First-principles data

Within ωB97X-D3(BJ), gaseous TiCl3(Me-amd)⁺ (doublet, cation of: trichloro(N,N'-dimethylacetamidinato)titanium) is found to have a shortest Ti-Cl distance (center to ligand) of 2.143 Å, a longest Ti-Cl distance (center to ligand) of 2.164 Å, a shortest Ti-N distance (center to ligand) of 2.151 Å, a longest Ti-N distance (center to ligand) of 2.180 Å, a smallest Cl-Ti-Cl angle of 106 degrees and a largest Cl-Ti-Cl angle of 113 degrees.